Computed values

A C substitutional on O paired with an interstitial Cu atom in α-quartz SiO2 [P3_221] (charge +1, spin 1, about C1 symmetry, nucleus: O with 2 Si at 1.61 to 1.62 Å, 2.7 Å from the atom with the most spin) was studied in r2SCAN on HSE06 geometries (remark: the ground state is unsure; in a test radical the isotropic part was over 25% off the all-electron value), where its isotropic ¹⁷O hyperfine coupling a equals -12.8 MHz and its axial ¹⁷O hyperfine coupling b (A∥ = a + 2b) equals -2.63 MHz.

Within HSE06 hybrid DFT, a missing O atom in θ-Al2O3 (charge +1, spin 1/2, on the O site with 3 Al at a mean 1.83 Å, about Cs symmetry, nucleus: O with 4 Al at 1.84 to 1.99 Å, 4.19 Å from the atom with the most spin) (remark: this charge is never the stable one) is found to have an isotropic ¹⁷O hyperfine coupling a of -22.6 MHz, an axial ¹⁷O hyperfine coupling b (A∥ = a + 2b) of -3.25 MHz, a quadrupole coupling eQVzz/h of ¹⁷O of -1.80 MHz, a field-gradient asymmetry η of 0.83, a net spin on the atom (in its Voronoi cell) of 0.025 electrons and a net s spin on the atom (in its PAW sphere) of 0.003 electrons.

Within PBEsol on HSE06 geometries, a Ru substitutional on Hf in monoclinic HfO2 (charge -3, spin 1/2, about C1 symmetry, nucleus: O with 3 Hf at 2.05 to 2.15 Å, 3.11 Å from the atom with the most spin) (remark: this charge is never the stable one) is found to have an isotropic ¹⁷O hyperfine coupling a of -10.3 MHz, an axial ¹⁷O hyperfine coupling b (A∥ = a + 2b) of -3.23 MHz, a quadrupole coupling eQVzz/h of ¹⁷O of -0.55 MHz and a net spin on the atom (in its Voronoi cell) of 0.028 electrons.